Computed values

Task: estimate the HSE06 result for an O3≡Si• dangling bond near the SiO2/Si(001) interface (3.1 Å into the amorphous SiO2 from interface 1, total charge 0, reaction: Si• + NH3 → Si-NH2 + H) (remark: one path at one site in one model; the bonds that change differ from those named; not checked against measurements).
Answer: relative energy of the transition state (zero: separated neutral dangling bond and NH3 gas molecule) 0.15 eV